First-principles data

amorphous In-Ga-Zn oxide (In:Ga:Zn = 5:1:6), Zn atom (bonded to 4 O; 3.64 Å from the defect) at an O vacancy (charge +2; the missing O was bonded to 2 In and 2 Zn; nearest metals In at 2.2 Å, Zn at 2.2 Å, Zn at 2.2 Å, In at 2.3 Å and Zn at 3.6 Å) by r²SCAN (remark: not checked against measurements; a learned potential made the glass; includes a lasting rearrangement of the glass; without the cell's charged background, about 0.2 eV higher per unit of positive charge; with the core hole its sign may differ) -> Zn 1s BE shift (initial state only) vs. mean Zn BE of the defect-free film 0.59 eV, defect-induced initial-state shift in the Zn 1s binding energy of the same atom 0.41 eV
amorphous In-Zn-O with In:Zn = 1:2, Zn atom (bonded to 4 O; 3.92 Å from the defect) at interstitial H (charge -1; as H on metal; nearest metals Zn at 1.7 Å, Zn at 1.8 Å, In at 2.1 Å, Zn at 3.1 Å and Zn at 3.7 Å) by r²SCAN (remark: not checked against measurements; a learned potential made the glass; usually not the lowest form at this charge; without the cell's charged background, about 0.2 eV higher per unit of positive charge; with the core hole its sign may differ) -> Zn 1s BE shift (initial state only) vs. mean Zn BE of the defect-free film -0.33 eV, defect-induced initial-state shift in the Zn 1s binding energy of the same atom -0.06 eV
a-InGaZnO<sub>4</sub> cooled at a rate of 270 × 10¹² K/s, Zn atom (bonded to 4 O; to 3 O without the defect; 3.22 Å from the defect) at an O vacancy (charge 0; the missing O was bonded to 2 In and 1 Ga; nearest metals Ga at 1.1 Å, In at 2.0 Å, In at 3.0 Å, Zn at 3.2 Å and In at 3.6 Å) by r²SCAN (remark: not checked against measurements; a learned potential made the glass; includes a lasting rearrangement of the glass; with the core hole its sign may differ) -> Zn 1s BE shift (initial state only) vs. mean Zn BE of the defect-free film -0.07 eV, defect-induced initial-state shift in the Zn 1s binding energy of the same atom -0.77 eV
amorphous In-Ga-Zn-O (In:Ga:Zn = 2:1:2), Zn atom (bonded to 4 O; 3.95 Å from the defect) at an O vacancy (charge 0; the missing O was bonded to 1 In, 1 Ga and 1 Zn; nearest metals Ga at 1.6 Å, Zn at 1.6 Å, In at 2.0 Å, In at 3.5 Å and Ga at 3.6 Å) by r²SCAN (remark: not checked against measurements; a learned potential made the glass; with the core hole its sign may differ) -> Zn 1s BE shift (initial state only) vs. mean Zn BE of the defect-free film 0.22 eV, defect-induced initial-state shift in the Zn 1s binding energy of the same atom 0.12 eV
amorphous In-Zn-O with In:Zn = 1:5, Zn atom (bonded to 4 O; 3.07 Å from the defect) at an O vacancy holding two H (charge 0; as two H on metals; the missing O was bonded to 1 In and 3 Zn; nearest metals Zn at 2.0 Å, Zn at 2.1 Å, In at 2.4 Å, Zn at 2.6 Å and Zn at 2.6 Å) by r²SCAN (remark: not checked against measurements; a learned potential made the glass; with the core hole its sign may differ) -> Zn 1s BE shift (initial state only) vs. mean Zn BE of the defect-free film 0.14 eV, defect-induced initial-state shift in the Zn 1s binding energy of the same atom -0.01 eV
amorphous In-Ga-Zn-O (In:Ga:Zn = 2:1:1), Zn atom (bonded to 4 O; 3.65 Å from the defect) at an O vacancy holding two H (charge 0; as two H on metals; the missing O was bonded to 1 In, 1 Ga and 1 Zn; nearest metals Zn at 1.5 Å, Ga at 2.0 Å, In at 2.2 Å, Ga at 2.8 Å and Zn at 3.7 Å) by r²SCAN (remark: not checked against measurements; a learned potential made the glass; with the core hole its sign may differ) -> Zn 1s BE shift (initial state only) vs. mean Zn BE of the defect-free film 0.47 eV, defect-induced initial-state shift in the Zn 1s binding energy of the same atom 0.40 eV
amorphous Ga-Zn-O with Ga:Zn = 1:5, Zn atom (bonded to 4 O; to 3 O without the defect; 2.71 Å from the defect) at an O vacancy holding one H (charge -1; as H on metal; the missing O was bonded to 1 Ga and 2 Zn; nearest metals Zn at 1.8 Å, Zn at 2.1 Å, Zn at 2.7 Å, Zn at 2.7 Å and Ga at 2.9 Å) by r²SCAN (remark: not checked against measurements; a learned potential made the glass; metals trap two of the electrons, and in HSE06 such forms are almost never as stable as charge +1; without the cell's charged background, about 0.2 eV higher per unit of positive charge; with the core hole its sign may differ) -> Zn 1s BE shift (initial state only) vs. mean Zn BE of the defect-free film 0.32 eV, defect-induced initial-state shift in the Zn 1s binding energy of the same atom -0.92 eV
amorphous In-Ga-Zn-O (In:Ga:Zn = 4:2:3), Zn atom (bonded to 4 O; 2.63 Å from the defect) at an O vacancy (charge +2; the missing O was bonded to 2 In and 1 Ga; nearest metals In at 2.3 Å, In at 2.3 Å, Ga at 2.4 Å, Zn at 2.6 Å and Zn at 3.4 Å) by r²SCAN (remark: not checked against measurements; a learned potential made the glass; without the cell's charged background, about 0.2 eV higher per unit of positive charge; with the core hole its sign may differ) -> Zn 1s BE shift (initial state only) vs. mean Zn BE of the defect-free film 0.00 eV, defect-induced initial-state shift in the Zn 1s binding energy of the same atom 0.30 eV
amorphous In-Ga-Zn oxide (In:Ga:Zn = 4:1:1), Zn atom (bonded to 4 O; 3.21 Å from the defect) at an O vacancy (charge +2; the missing O was bonded to 3 In and 1 Zn; nearest metals In at 2.4 Å, In at 2.4 Å, In at 2.5 Å, Zn at 2.5 Å and Zn at 3.2 Å) by r²SCAN (remark: not checked against measurements; a learned potential made the glass; without the cell's charged background, about 0.2 eV higher per unit of positive charge; with the core hole its sign may differ) -> Zn 1s BE shift (initial state only) vs. mean Zn BE of the defect-free film -0.12 eV, defect-induced initial-state shift in the Zn 1s binding energy of the same atom -0.06 eV
amorphous In-Ga-Zn-O (In:Ga:Zn = 1:3:2), Zn atom (bonded to 4 O; 3.15 Å from the defect) at interstitial H (charge +1; as a hydroxyl; nearest metals Ga at 2.3 Å, Zn at 2.7 Å, In at 2.7 Å, Ga at 2.9 Å and In at 2.9 Å) by r²SCAN (remark: not checked against measurements; a learned potential made the glass; without the cell's charged background, about 0.2 eV higher per unit of positive charge; with the core hole its sign may differ) -> Zn 1s BE shift (initial state only) vs. mean Zn BE of the defect-free film 0.15 eV, defect-induced initial-state shift in the Zn 1s binding energy of the same atom 0.02 eV
amorphous In-Ga-Zn-O (In:Ga:Zn = 1:1:2), Zn atom (bonded to 5 O; 3.99 Å from the defect) at interstitial H (charge -1; as a hydroxyl; nearest metals Zn at 2.6 Å, Zn at 2.6 Å, Ga at 2.6 Å, Ga at 2.6 Å and In at 2.9 Å) by r²SCAN (remark: not checked against measurements; a learned potential made the glass; metals trap two of the electrons, and in HSE06 such forms are almost never as stable as charge +1; includes a lasting rearrangement of the glass; without the cell's charged background, about 0.2 eV higher per unit of positive charge; with the core hole its sign may differ) -> Zn 1s BE shift (initial state only) vs. mean Zn BE of the defect-free film -0.27 eV, defect-induced initial-state shift in the Zn 1s binding energy of the same atom -0.06 eV
amorphous Ga-Zn oxide (Ga:Zn = 5:1), Zn atom (bonded to 4 O; to 5 O without the defect; 2.54 Å from the defect) at an O vacancy (charge +2; the missing O was bonded to 2 Ga and 2 Zn; nearest metals Ga at 2.2 Å, Ga at 2.4 Å, Zn at 2.5 Å, Zn at 2.7 Å and Ga at 3.0 Å) by r²SCAN (remark: not checked against measurements; a learned potential made the glass; includes a lasting rearrangement of the glass; without the cell's charged background, about 0.2 eV higher per unit of positive charge; with the core hole its sign may differ) -> Zn 1s BE shift (initial state only) vs. mean Zn BE of the defect-free film 0.25 eV, defect-induced initial-state shift in the Zn 1s binding energy of the same atom 0.25 eV
amorphous In-Zn oxide (In:Zn = 1:3), Zn atom (bonded to 4 O; 3.46 Å from the defect) at interstitial H (charge -1; as a hydroxyl; nearest metals Zn at 2.4 Å, Zn at 2.4 Å, In at 2.5 Å, In at 2.6 Å and Zn at 3.4 Å) by r²SCAN (remark: not checked against measurements; a learned potential made the glass; it may ionize in a larger cell; metals trap two of the electrons, and in HSE06 such forms are almost never as stable as charge +1; without the cell's charged background, about 0.2 eV higher per unit of positive charge; with the core hole its sign may differ) -> Zn 1s BE shift (initial state only) vs. mean Zn BE of the defect-free film -0.50 eV, defect-induced initial-state shift in the Zn 1s binding energy of the same atom -0.12 eV
amorphous Ga-Zn-O with Ga:Zn = 1:1, Zn atom (bonded to 5 O; to 4 O without the defect; 3.53 Å from the defect) at interstitial H (charge -1; as a hydroxyl; nearest metals Zn at 2.5 Å, Ga at 2.6 Å, Zn at 2.6 Å, Zn at 2.6 Å and Zn at 2.6 Å) by r²SCAN (remark: not checked against measurements; a learned potential made the glass; it may ionize in a larger cell; metals trap two of the electrons, and in HSE06 such forms are almost never as stable as charge +1; includes a lasting rearrangement of the glass; without the cell's charged background, about 0.2 eV higher per unit of positive charge; with the core hole its sign may differ) -> Zn 1s BE shift (initial state only) vs. mean Zn BE of the defect-free film -0.11 eV, defect-induced initial-state shift in the Zn 1s binding energy of the same atom 0.04 eV
amorphous Ga-Zn-O with Ga:Zn = 1:2, Zn atom (with a share of the trapped electrons; neighbours O at 1.98, 2.04 and 2.05 Å; nearest metal Ga at 2.38 Å; 3.55 Å from the defect) at interstitial H (charge -1; as a hydroxyl; nearest metals Zn at 2.4 Å, Ga at 2.5 Å, Zn at 2.5 Å, Zn at 2.5 Å and Ga at 3.0 Å) by r²SCAN (remark: not checked against measurements; a learned potential made the glass; metals trap two of the electrons, and in HSE06 such forms are almost never as stable as charge +1; without the cell's charged background, about 0.2 eV higher per unit of positive charge; with the core hole its sign may differ) -> Zn 1s BE shift (initial state only) vs. mean Zn BE of the defect-free film 0.22 eV, defect-induced initial-state shift in the Zn 1s binding energy of the same atom -0.18 eV
amorphous In-Ga-Zn-O (In:Ga:Zn = 3:1:1), Zn atom (with a share of the trapped electrons; neighbours O at 1.89, 1.98 and 2.27 Å; nearest metal Ga at 2.33 Å; 1.76 Å from the defect) at an O vacancy holding one H (charge -1; as H on metal; the missing O was bonded to 2 In and 1 Zn; nearest metals Ga at 1.1 Å, Zn at 1.8 Å, Zn at 2.0 Å, In at 3.3 Å and Zn at 3.4 Å) by r²SCAN (remark: not checked against measurements; a learned potential made the glass; it may ionize in a larger cell; metals trap two of the electrons, and in HSE06 such forms are almost never as stable as charge +1; without the cell's charged background, about 0.2 eV higher per unit of positive charge; with the core hole its sign may differ) -> Zn 1s BE shift (initial state only) vs. mean Zn BE of the defect-free film 0.74 eV, defect-induced initial-state shift in the Zn 1s binding energy of the same atom 0.70 eV
amorphous In-Ga-Zn-O (In:Ga:Zn = 2:1:3), Zn atom (bonded to 4 O; 3.85 Å from the defect) at an O vacancy (charge +2; the missing O was bonded to 2 In, 1 Ga and 1 Zn; nearest metals In at 2.4 Å, In at 2.5 Å, Zn at 2.6 Å, Ga at 2.8 Å and Zn at 2.9 Å) by r²SCAN (remark: not checked against measurements; a learned potential made the glass; without the cell's charged background, about 0.2 eV higher per unit of positive charge; with the core hole its sign may differ) -> Zn 1s BE shift (initial state only) vs. mean Zn BE of the defect-free film -0.15 eV, defect-induced initial-state shift in the Zn 1s binding energy of the same atom -0.03 eV
amorphous In-Ga-Zn-O (In:Ga:Zn = 3:1:2), Zn atom (bonded to 5 O; to 6 O without the defect; 2.53 Å from the defect) at an O vacancy holding one H (charge +1; as H on metal; the missing O was bonded to 1 In and 3 Zn; nearest metals Zn at 2.0 Å, In at 2.1 Å, Zn at 2.4 Å, Zn at 2.5 Å and Zn at 3.4 Å) by r²SCAN (remark: not checked against measurements; a learned potential made the glass; without the cell's charged background, about 0.2 eV higher per unit of positive charge; with the core hole its sign may differ) -> Zn 1s BE shift (initial state only) vs. mean Zn BE of the defect-free film -0.01 eV, defect-induced initial-state shift in the Zn 1s binding energy of the same atom 0.33 eV
amorphous In-Ga-Zn oxide (In:Ga:Zn = 1:3:6), Zn atom (bonded to 3 O and 1 H; to 3 O without the defect; 1.91 Å from the defect) at interstitial H (charge -1; as H on metal; nearest metals Ga at 1.6 Å, Zn at 1.9 Å, Zn at 2.6 Å, Ga at 2.7 Å and Ga at 3.1 Å) by r²SCAN (remark: not checked against measurements; a learned potential made the glass; usually not the lowest form at this charge; without the cell's charged background, about 0.2 eV higher per unit of positive charge; with the core hole its sign may differ) -> Zn 1s BE shift (initial state only) vs. mean Zn BE of the defect-free film 0.17 eV, defect-induced initial-state shift in the Zn 1s binding energy of the same atom -0.11 eV
amorphous In-Ga-Zn-O (In:Ga:Zn = 3:2:1), Zn atom (bonded to 4 O and 1 H; to 5 O without the defect; 1.92 Å from the defect) at an O vacancy holding two H (charge +2; as one H on metal and a hydroxyl; the missing O was bonded to 2 In and 1 Zn; nearest metals In at 1.9 Å, Zn at 2.3 Å, In at 2.6 Å, Ga at 2.9 Å and Ga at 3.3 Å) by r²SCAN (remark: not checked against measurements; a learned potential made the glass; without the cell's charged background, about 0.2 eV higher per unit of positive charge; with the core hole its sign may differ) -> Zn 1s BE shift (initial state only) vs. mean Zn BE of the defect-free film 0.07 eV, defect-induced initial-state shift in the Zn 1s binding energy of the same atom 0.69 eV
amorphous In-Ga-Zn-O (In:Ga:Zn = 1:1:4), Zn atom (bonded to 4 O; 3.43 Å from the defect) at an O vacancy (charge 0; the missing O was bonded to 1 In, 1 Ga and 2 Zn; nearest metals Ga at 1.6 Å, Zn at 1.7 Å, In at 2.4 Å, Zn at 2.6 Å and Zn at 3.3 Å) by r²SCAN (remark: not checked against measurements; a learned potential made the glass; with the core hole its sign may differ) -> Zn 1s BE shift (initial state only) vs. mean Zn BE of the defect-free film 0.37 eV, defect-induced initial-state shift in the Zn 1s binding energy of the same atom 0.01 eV
amorphous In-Ga-Zn-O (In:Ga:Zn = 5:1:3), Zn atom (neighbours O at 1.90, 1.93, 1.94 and 2.03 Å; nearest metal Zn at 2.90 Å; 2.32 Å from the defect) at interstitial H (charge +1; as a hydroxyl; nearest metals Zn at 2.3 Å, Zn at 2.6 Å, In at 2.6 Å, In at 2.6 Å and Ga at 2.8 Å) by r²SCAN (remark: not checked against measurements; a learned potential made the glass; without the cell's charged background, about 0.2 eV higher per unit of positive charge; with the core hole its sign may differ) -> Zn 1s BE shift (initial state only) vs. mean Zn BE of the defect-free film -0.16 eV, defect-induced initial-state shift in the Zn 1s binding energy of the same atom 0.17 eV
amorphous In-Ga-Zn-O (In:Ga:Zn = 1:2:1), Zn atom (bonded to 4 O; 3.40 Å from the defect) at an O vacancy (charge 0; the missing O was bonded to 1 In, 1 Ga and 1 Zn; nearest metals Ga at 1.6 Å, Zn at 1.8 Å, In at 2.0 Å, Zn at 3.4 Å and Ga at 3.5 Å) by r²SCAN (remark: not checked against measurements; a learned potential made the glass; with the core hole its sign may differ) -> Zn 1s BE shift (initial state only) vs. mean Zn BE of the defect-free film 0.03 eV, defect-induced initial-state shift in the Zn 1s binding energy of the same atom 0.03 eV